Calculated properties

## Rh₂Se₄Sr [#62]
r2SCAN meta-GGA results
average volume per atom: 21 Å^3/atom

## YPdRuO5 [C2/c]
r2SCAN meta-GGA results
average volume per atom: 13 Å^3/atom

## O₅Ru₂V [#31]
r2SCAN+U results
average volume per atom: 10 Å^3/atom

## C₃SbY₂ [#14]
r2SCAN+rVV10 results
average volume per atom: 18 Å^3/atom

## As₂SnTeZn₂ [#156]
r2SCAN+rVV10 results
average volume per atom: 26 Å^3/atom

## chalcopyrite magnesium silicon nitride
r2SCAN+rVV10 results
average volume per atom: 11 Å^3/atom

## O₄Se₂TeZn₃ [#1]
r2SCAN+rVV10 results
average volume per atom: 18 Å^3/atom

## CMg₂N₄Ti [#166]
r2SCAN+rVV10 results
average volume per atom: 10 Å^3/atom

## In₂Se₄Te [#5]
r2SCAN+rVV10 results
average volume per atom: 29 Å^3/atom

## ruthenium trioxide [#40]
r2SCAN meta-GGA results
average volume per atom: 15 Å^3/atom

## AuBiCeO₆Sr [#10]
r2SCAN meta-GGA results
average volume per atom: 15 Å^3/atom

## Y2ZnRuO6 [P21/m]
HSE06 hybrid DFT results
average volume per atom: 12 Å^3/atom